{"formula": "amorphous In-Ga-Zn-O (In:Ga:Zn = 3:1:1)", "case": "O atom (bonded to 3 In and 1 Zn; 3.52 Å from the defect) at interstitial H (charge -1; as a hydroxyl; nearest metals Zn at 2.4 Å, In at 2.6 Å, Ga at 2.6 Å, In at 2.7 Å and In at 2.9 Å)", "xc": "r2SCAN", "remark": "such values missed their lab check; a learned potential made the glass; metals trap two of the electrons, and in HSE06 such forms are almost never as stable as charge +1; includes a lasting rearrangement of the glass", "C_Q(¹⁷O) [MHz]": 1.33, "quadrupolar asymmetry": 0.65}
{"formula": "3C-SiC", "sg": "F-43m", "case": "complex formed by nitrogen at the carbon position and an interstitial hydrogen atom (N_C–H_i), 3C polytype, charge 0, C2v symmetry, local vibrational mode: the highest of 4", "xc": "r2SCAN", "change in harmonic wavenumber upon deuteration at the defect's H site [cm^-1]": -453.7, "harmonic H/D frequency ratio with the defect's H replaced by D": 1.379}
{"formula": "slab model of the tetragonal HfO2 (100) surface (P42/nmc, free-standing, 8 cation layers)", "case": "indices based on a 3.6 × 3.6 × 5.2 Å unit cell, F substituted for 1 O per 37 Å² on each face, 2 F per O removed", "xc": "HSE06 on r²SCAN+rVV10 geometries", "remark": "not checked against measurements; it may have no barrier to the lower form; only metastable", "surface energy σ (mean of both faces, relative to the crystal and free HF and H2O at 0 K) [J/m^2]": 0.25, "absolute vacuum-level difference between the two surfaces [eV]": 0.00}
{"formula": "hafnon (HfSiO4)", "case": "complex formed by phosphorus at the silicon position and a silicon-on-hafnium antisite defect (PSi–SiHf), most stable configuration of each charge state", "xc": "DD-r²SCAN", "remark": "not checked against measurements", "lowest principal value of the elastic dipole tensor for q = +1, EF = E_VBM (positive = expansive) [eV]": -26.0, "middle eigenvalue of the elastic dipole tensor, charge state +1, EF at the valence band maximum (positive for lattice expansion) [eV]": -20.5, "largest eigenvalue of the defect force-dipole tensor at charge +1, with the Fermi level at the valence band edge (positive when the defect expands the lattice) [eV]": -4.6}
{"formula": "bare (101) surface of anatase TiO2", "case": "Cl atom (bonded to Al, and to Ti of the surface; one of 2 alike) of intact adsorbed AlCl3, at a coverage of 0.86/nm²", "xc": "r²SCAN+rVV10", "chlorine–aluminum bond length [Å]": 2.19, "adsorbate–surface Cl–Ti bond length [Å]": 2.68, "height h above the top non-H atom of the adsorbate-free slab [Å]": 1.7}
{"formula": "amorphous In-Ga-Zn-O (In:Ga:Zn = 1:2:1)", "case": "O atom (bonded to 1 In and 2 Ga; 3.30 Å from the defect) at an O vacancy with one H 3.5 Å away (charge -1; as H on metal; the missing O was bonded to 1 In and 2 Ga; the metals nearest to the vacant site are In at 1.5 Å, Ga at 1.7 Å, In at 2.6 Å, Ga at 2.9 Å and Ga at 3.2 Å)", "xc": "HSE06 on r²SCAN geometries", "remark": "such values missed their lab check; a learned potential made the glass; metals trap two of the electrons, and in HSE06 such forms are almost never as stable as charge +1", "C_Q(¹⁷O) [MHz]": 5.98}
{"formula": "HBr adsorbed on fluorinated rutile GeO2(110), with 5.6 terminal F and 5.6 bridging F per nm²", "case": "coverage 0.93 per nm², intact", "xc": "r²SCAN+rVV10", "q_ads (Bader, net) [e]": 0.04, "vacuum energy level shift on adsorption [eV]": 0.09}
{"formula": "bare beta-Ga2O3 (010)", "case": "band of the antisymmetric C-H stretch of CH3 bonded to N (the higher in wavenumber of 2 such; 2 modes per cell) at the reacting site after the step SiMe3(NMe2) → SiMe3* + NMe2*, A_cell = 1.4 nm²", "xc": "r²SCAN+rVV10", "remark": "not checked against measurements; the product may have lower forms", "IIR per cell (E ⊥ surface) [km/mol]": 4.9}
{"formula": "cleavage of the Si-N bond in Si(NH2)(OH)2-NHSiH3 (Si3N4 cluster model) by aqueous HF in the presence of H3PO4", "case": "associative route in 1 M pre-associated etchant with 3 extra explicit solvent waters", "xc": "ωB97M-V/SMD//B3LYP-D4", "remark": "this method missed its lab check; no saddle was found, so a constrained structure stands in for it", "sixth-TS electronic energy referenced to the separated reactants, Si-N breaks [kJ mol⁻¹]": -104.4}
{"formula": "NbC", "sg": "Fm-3m", "case": "Bi migration by the vacancy mechanism, on Nb's site, paired with a vacancy of Nb", "xc": "optB86b-vdW on r²SCAN geometries", "remark": "not checked against measurements; an upper bound; activation energies built on it missed their lab check", "activation energy for migration in three dimensions [eV]": 3.78}
{"formula": "amorphous In-Zn oxide (In:Zn = 1:5)", "case": "O atom (bonded to 1 In and 2 Zn at 1.93 to 1.98 Å), defect-free, quenched sample 5", "xc": "r2SCAN", "remark": "such values missed their lab check; a learned potential made the glass", "C_Q(¹⁷O) [MHz]": -3.81, "quadrupolar asymmetry": 0.69}
{"formula": "Si(100)-p(2×2) (clean, buckled dimers)", "case": "N atom (bonded to 2 H and C, and to Si of the surface) of intact adsorbed EtNH2, at a coverage of 0.85/nm²", "xc": "PBEsol ΔSCF on r²SCAN+rVV10 geometries", "remark": "not checked against measurements", "core-level N 1s binding-energy shift (relative to N bonded to 2 H and C in gaseous EtNH2) [eV]": 1.42}
{"formula": "fully NH-covered TiN(111), with NH on the N sites that continue the bulk lattice", "case": "surface N atom (bonded to 3 Ti; accepting an H bond from N; 0.1 Å above the adsorbate-free surface's top heavy atom) beside reacted NF3 (split into F2HN (with H from the slab, with no bond to the surface) and F (on Ti)), at a coverage of 1.08/nm²", "xc": "r²SCAN on r²SCAN+rVV10 geometries", "remark": "an idealized termination; other products may be lower", "ground-state QTAIM charge of N [e]": -1.47, "Bader charge on core-ionised N, counting the hole's positive charge [e]": -1.28}
{"formula": "Al,H-codoped t-ZrO2 (P42/nmc) with 3.12% Al on the cation sublattice and 1.56% H on the anion sublattice", "case": "no applied stress, one SQS realization with cell contents Zr31AlO63H", "xc": "PBEsol", "remark": "not checked against measurements", "min(apc, bpc, cpc) [Å]": 5.058, "second-longest pseudocubic lattice parameter [Å]": 5.058, "longest pseudocubic lattice parameter [Å]": 5.167}
{"formula": "Sb-substituted anatase TiO2 with 4 of the Ti atoms replaced and 1 removed in every 12 formula units", "case": "stress-free P1 structure, lowest-energy arrangement identified, parent anatase axes, a ≤ b", "xc": "LDA", "remark": "the same calculation in r2SCAN+rVV10 missed its lab check", "frequency of the soft mode polarized along a [cm^-1]": 270, "frequency of the b-polarised soft phonon [cm^-1]": 287, "soft-mode wavenumber along c [cm^-1]": 444, "proportion of the ionic dielectric response along a arising from the soft phonon": 0.14, "relative contribution of the soft mode to the lattice dielectric constant along b": 0.14, "Δε_soft/ε_ion along c": 0.18}
{"formula": "cubic BeSe", "sg": "F-43m", "case": "under (111)[11-2] shear, all other stress components relaxed", "xc": "r2SCAN", "remark": "on a k-mesh that may miss the band edges", "calculated band gap at 38.5% shear strain [eV]": 1.20, "calculated band gap at 42% shear strain [eV]": 1.07, "calculated band gap at 43.8% shear strain [eV]": 1.02, "calculated band gap at 44.6% shear strain [eV]": 1.01}
{"formula": "amorphous In-Ga-Zn-O (In:Ga:Zn = 4:1:1)", "case": "Ga atom (with a share of the trapped electrons; neighbours O at 1.87, 1.88 and 1.96 Å; nearest metal Zn at 2.49 Å; 1.74 Å from the defect) at an O vacancy (charge 0; the missing O was bonded to 2 In, 1 Ga and 1 Zn; nearest metals Zn at 1.7 Å, Ga at 1.7 Å, In at 2.4 Å, In at 2.4 Å and Ga at 3.3 Å)", "xc": "r2SCAN", "remark": "a learned potential made the glass", "change in s-orbital occupation in the atomic sphere relative to the same atom in the defect-free structure": 0.08}
{"formula": "zinc-blende BP", "sg": "F-43m", "case": "Pt on B's site", "xc": "DD-RSH-CAM", "remark": "spin-orbit coupling matters here, and is left out; less sure for a partly filled d or f shell", "donor level (+/0) above Ev [eV]": 0.83, "donor level (+/0) below Ec [eV]": 1.12, "acceptor level (0/-) above Ev [eV]": 1.59, "acceptor level (0/-) below Ec [eV]": 0.36}
{"formula": "wurtzite AlN", "sg": "P63mc", "case": "Be on Al's site next to interstitial H, charge -1, spin 1/2, about Cs symmetry, nucleus: Al with 4 N at 1.90 to 1.92 Å and 1 H at 2.05 Å, 2.05 Å from the atom with the most spin", "xc": "DD-PBE0 on HSE06 geometries", "remark": "this charge is never the stable one; the sign means little, as η is near 1", "aluminum-27 nuclear quadrupole coupling eQV_zz/h [MHz]": -1.83}
{"formula": "2-formula-unit Ruddlesden–Popper Sr5Ti4O13 cell with 2 Al replacing Ti and 1 vacant O site", "case": "lowest-energy arrangement found, stress-free, space group C2, axes of the ideal Ruddlesden-Popper cell with a ≤ b", "xc": "PBEsol", "remark": "not checked against measurements", "lattice parameter along the a axis [Å]": 3.846, "cell parameter along the b axis [Å]": 3.846, "length of lattice vector c [Å]": 35.871, "V/Z [Å3]": 265.32, "average bond angle at the anions bridging octahedra [degrees]": 171.4}
{"formula": "hydroxylated wurtzite ZnO(0001), with 5.6 bridging OH per nm²", "case": "surface Zn atom (bonded to 3 O, and to O of the adsorbate; 1.4 Å below the adsorbate-free surface's top heavy atom) beside the adsorbed product of the step O-GaMe2* + H2O → O-GaMe(OH)* + CH4 (earlier: GaMe3 binds at O-H and loses Me as CH4), coverage 0.92 per nm²", "xc": "r²SCAN ΔSCF on r²SCAN+rVV10 geometries", "remark": "its lab check passed, but had no case like this; the slab has an unscreened polarization field; the slab's own field lowers the top's lines by roughly 0.2 eV against the substrate's; its calibration, in a metal, may not carry over; the product may have lower forms", "Zn 2p3/2 binding energy (referenced to the vacuum level of the adsorbate-free surface, calibrated to one measured line) [eV]": 1024.03}
{"formula": "Mg+W co-substituted ZrO2 with the tetragonal P42/nmc structure (cation-site fractions: 3.12% Mg, 3.12% W)", "case": "no applied stress, one SQS realization with cell contents Zr30MgWO64", "xc": "PBEsol", "remark": "the same calculation in r2SCAN+rVV10 missed its lab check", "energy relative to the polar orthorhombic Pca2_1 phase [meV per formula unit]": 17.3}
{"formula": "the first transition state in the aqueous cleavage of the Si-O bond of Si(OH)2-O in the ring Si(OH)2O(SiH2O)4 (a cluster model of SiO2) by HF with H3PO4", "case": "3 further explicit waters, etchant at 1 mol/L, its parts already together, associative path; at this point: Si-F forms and H transfer", "xc": "B3LYP-D4/C-PCM", "distance between the central Si and the leaving O [Å]": 1.644, "magnitude of the imaginary frequency ν‡ [cm^-1]": 196, "Si-F distance (forming bond) [Å]": 2.102, "∠(incoming group···central atom–leaving group) [degrees]": 83}
{"formula": "β-ZrF4(100)", "case": "ligand transfer F* + SiCl4 → Cl* + SiFCl3, which hands Cl to a top Zr atom (originally bonded to 6 F; already with 1 Cl in place of as many F), 1.54 nm² cell", "xc": "HSE06-D3(BJ)//r²SCAN+rVV10", "remark": "not checked against measurements", "binding energy of the reactant on the surface before reaction (negative if bound) [eV]": -0.57, "energy of the separated products relative to the separated reactants [eV]": 0.02, "energy change from the separated reactants to the products as adsorbed, desorption not included [eV]": -0.45, "desorption energy of the product molecule [eV]": 0.47}
{"formula": "OH-terminated α-cristobalite SiO2(101) with 4.9 OH nm⁻² as single silanols", "case": "reaction O-H* + GeH4 → O-GeH3* + H2 (first ligand exchange), lateral cell size 1.63 nm²", "xc": "rev-vdW-DF2//r²SCAN+rVV10", "remark": "r2SCAN+rVV10 missed its lab check on barriers", "E(TS) − E(adsorbed reactants) [eV]": 1.93, "transition-state energy relative to the separated reactants [eV]": 1.74, "reverse activation barrier Ea,r with respect to the adsorbed products [eV]": 2.00, "overall activation energy (maximum energy increase from any state to any later state, including desorption) [eV]": 1.93}
{"formula": "the gas-phase dissociative ionization e⁻ + Mg(OH)(OtBu) → Mg(OH)⁺ + OtBu + 2 e⁻", "xc": "CCSD(T)//ωB97X-D3(BJ)", "remark": "not checked against measurements", "thermochemical reaction threshold ΔE(0 K) [eV]": 11.67}
{"formula": "diamond (Fd-3m) with B on 0.781% of the C sites (1.4×10²¹ cm⁻³)", "case": "periodic array of neutral dopants, at the undoped r2SCAN lattice, no spin-orbit coupling", "xc": "HSE06 on r²SCAN geometries", "remark": "this method missed its lab check", "calculated doped-minus-undoped band gap difference using the host-like band edges [eV]": -0.162}
{"formula": "H-covered Ge(100)-(2×1) at 1 ML (one H per dimer atom)", "case": "reaction Ge-H* + Ti(NMe2)4 → Ge-Ti(NMe2)3* + HNMe2 (ligand exchange on a hydrogen-ended surface), lateral cell area of 1.28 nm²", "xc": "transition-state theory on ωB97M-V//r²SCAN+rVV10", "remark": "not checked against measurements; a lower path may exist", "log10 of the surface reaction rate constant in s⁻¹, starting from the adsorbed state, at 100 °C": 5.8, "log10 of the surface reaction rate constant in s⁻¹, starting from the adsorbed state, at 200 °C": 7.3, "log10 of the surface reaction rate constant in s⁻¹, starting from the adsorbed state, at 300 °C": 8.2, "log10 of the surface reaction rate constant in s⁻¹, starting from the adsorbed state, at 400 °C": 8.9}
{"formula": "wurtzite BeO", "sg": "P63mc", "case": "boron at the beryllium position (BBe), total spin moment of 1 μB in the 0 charge state and 0 μB in the -1 charge state", "xc": "DD-r²SCAN + one-dimensional multiphonon theory with HSE06 coupling", "remark": "one charge is never the lowest (negative U); such values missed their lab check badly, and real capture can be far faster", "direct MPE electron capture cross section at 300 K (initial charge 0) [cm²]": 1.3e-15}
{"formula": "vacancy-compensated Ga-doped Pca2₁ Hf0.25Zr0.75O2, Ga on 12.5% of cation sites and vacancies on 3.12% of O sites", "case": "no applied stress, one SQS realization with cell contents Zr21Hf7Ga4O62", "xc": "r²SCAN+rVV10", "remark": "the polar phase is strongly distorted", "average Born effective charge of Ga [e]": 3.45, "average Born effective charge of Zr [e]": 5.28, "average Born effective charge of Hf [e]": 5.15, "average Born effective charge of O [e]": -2.59}
{"formula": "short-circuited Pt(111)/wurtzite Al0.67Sc0.33N(0001)/Pt(111) capacitor", "case": "8 cation planes thick, ordered alloy with zigzag chains of the rarer cation, fcc Pt strained to fit the film, single domain, with In in place of all the outermost cations at its top interface, at the bottom electrode", "xc": "LDA on r²SCAN+rVV10 geometries", "remark": "the same calculation in r2SCAN+rVV10 missed its lab check; a band edge is near the Fermi level in r2SCAN+rVV10, so carriers may spill into the film; an interface reacted; includes any change in the interface's bonding", "n-type SBH difference between polarization states (away from minus toward the electrode) [eV]": -0.02}
{"formula": "2L Ga2Te3 (α-In2Se3 type, fourfold sides inward, AcBbA BcCaB)", "case": "stacking listed bottom to top, anions in uppercase", "xc": "HSE06 on r²SCAN+rVV10 geometries", "remark": "not checked against measurements; a layer's own planes slip at some shifts, so it may keep its form only by symmetry", "calculated electronic band gap [eV]": 0.66}